We ran r2SCAN+rVV10 on MgMnTa2Se6 (R-3m) and found that its volume per atom is 20.5 Å^3/atom.